DFT results

Task: estimate the DFT-HSE06 result for gallium-site platinum in GaAs (charge +1, spin 1, about Cs symmetry, nucleus: As with 4 Ga at 2.45 to 2.46 Å, 6.18 Å from the atom with the most spin) (remark: the ground state is unsure; sensitive to the k-mesh; the isotropic part lacks core polarization; in a test radical the isotropic part was over 25% off the all-electron value).
Answer: Fermi contact hyperfine constant of ⁷⁵As 19.9 MHz and axial component T of the As-75 hyperfine tensor (A∥ = a$_{iso}$ + 2T) 4.40 MHz